First-principles data

Calculations on the (11-20) surface of Sr4IrO6 (R-3c) (ending in 2 Sr over 2 O) with r²SCAN yield a specific surface energy of 0.90 J/m2.
With r²SCAN, we obtain for the (10-1) surface of Ba2YAg5S6 (C2/m) (ending in Ag over Ag) a specific surface energy of 0.51 J/m2.
With r²SCAN, we obtain for the (100) surface of tetragonal Ni8Fe (No. 139) (terminated by 3 Ni over FeNi2) a specific surface energy of 2.60 J/m2.
With r2SCAN+rVV10, we obtain for the (100) surface of rock salt SnSe (terminated by SnSe over SnSe) a specific surface energy of 0.33 J/m2.